First-principles data

Ca3InP3 (space group Pnma, #62), Mg substitutional on In (Mg_{In}), under the most favorable growth conditions for the defect / r2SCAN with HSE06 band edges / formation energy with Fermi level in mid gap 0.02 eV
C8H12Br2O4 (space group P21/c), H vacancy, site 4e at 0.31 0.06 0.48, in equilibrium with the phases into which the crystal would decompose / r2SCAN+rVV10 with HSE06 band edges / formation energy with Fermi level in mid gap 1.53 eV
ZnGa3ON3 (space group P1, #1), Ga antisite on the Zn site (Ga_{Zn}), Wyckoff position 1a at (0.49, 0.5, 0.5), chemical potentials set by the host's decomposition phases / r2SCAN with HSE06 band edges / formation energy with Fermi level in mid gap -0.86 eV
rhombohedral lanthanum gallate (space group R-3c, #167), La antisite on the Ga site (La_{Ga}), under the most favorable growth conditions for the defect / r2SCAN with HSE06 band edges / formation energy with Fermi level in mid gap 4.17 eV
β-dicalcium silicate (space group P2_1/c, #14), Cl substitutional on O (Cl_{O}), at (0.15, 0.17, 0.14), Wyckoff 4e, for the growth condition that minimizes the defect's E_f / r2SCAN with HSE06 band edges / formation energy with Fermi level in mid gap 1.51 eV
LiAlTe2 (space group I-42d), Ni on Li's site, in the growth that favours it most / r2SCAN+rVV10 with HSE06 band edges (remark: further charges may be stable) / formation energy with Fermi level in mid gap 0.89 eV
CaF2 (space group Fm-3m), Ca vacancy, in the growth that favours it most / r2SCAN with HSE06 band edges / formation energy with Fermi level in mid gap -1.24 eV
MgZnSe2 (space group Pna21), Zn vacancy, in the growth that favours it most / r2SCAN+rVV10 with HSE06 band edges (remark: further charges may be stable) / formation energy with Fermi level in mid gap 1.45 eV
beta-PbO (space group Pbcm), C on O's site, in the growth that favours it most / r2SCAN+rVV10 with HSE06 band edges / formation energy with Fermi level in mid gap 3.12 eV
Cu6NbVTe8 (space group P-42m, #111), N substitutional on Te (N_{Te}), 4n site at (0.25, 0.25, 0.37), growth conditions most favorable to the defect / r2SCAN+rVV10 with HSE06 band edges / formation energy with Fermi level in mid gap 2.07 eV
antimony trisulfide (space group C2/m, #12), Sb self-interstitial (Sb_{i}), under the most favorable growth conditions for the defect / r2SCAN+rVV10 with HSE06 band edges (remark: further charges may be stable) / formation energy with Fermi level in mid gap 1.36 eV
Ga2Al2As2O9 (space group Pbam, #55), Ga antisite on the Al site (Ga_{Al}), under the most favorable growth conditions for the defect / r2SCAN with HSE06 band edges (remark: further charges may be stable) / formation energy with Fermi level in mid gap 0.24 eV
GeSb2Te4 (space group R3m), Ge on Sb's site, site 3a at 0 0 0.24, in the growth that favours it most / r2SCAN+rVV10 with HSE06 band edges (remark: Its formation energy is below zero at every Fermi level, so either the crystal takes up this defect in bulk, or a competing phase that would limit it isn't listed) / formation energy with Fermi level in mid gap -0.47 eV
matlockite-type bismuth oxychloride, vanadium substitutional on Bi, under the most favorable growth conditions for the defect / r2SCAN+rVV10 with HSE06 band edges / formation energy with Fermi level in mid gap 1.34 eV
monoclinic ZrO2 (space group P21/c), interstitial Zr, in the growth that favours it most / r2SCAN with HSE06 band edges (remark: further charges may be stable) / formation energy with Fermi level in mid gap 0.25 eV
Ge4Se3S (space group P-1), N on Se's site, site 2i at 0.3 0.81 0.85, in the growth that favours it most / r2SCAN+rVV10 with HSE06 band edges (remark: further charges may be stable) / formation energy with Fermi level in mid gap 1.72 eV